Calculated properties

At the HSE06 hybrid DFT level, MgZnGeO<sub>4</sub> (Imma) shows a formation energy of -2.03 eV/atom.

At the r2SCAN+rVV10 level, ordered Cd<sub>0.5</sub>Zn<sub>0.5</sub>As (Pca2<sub>1</sub>) shows a formation energy of -0.15 eV/atom.

According to r2SCAN meta-GGA, LiBa<sub>2</sub>C<sub>3</sub>F (P4/mbm) has a formation energy of -0.99 eV/atom.

At the r2SCAN meta-GGA level, CuCd<sub>2</sub>GaSe<sub>4</sub> (I-42m) shows a formation energy of -0.65 eV/atom.

According to r2SCAN meta-GGA, V<sub>8</sub>C<sub>7</sub> (Fm-3m) has a formation energy of -0.56 eV/atom.

At the r2SCAN meta-GGA level, LiCdZnInTe<sub>4</sub> (I-4) shows a formation energy of -0.67 eV/atom.

At the r2SCAN meta-GGA level, Fe<sub>2</sub>Ga (P-3m1) shows a formation energy of -0.12 eV/atom.

At the r2SCAN+rVV10 level, TlSbSe2 (R-3m) shows a formation energy of -0.38 eV/atom.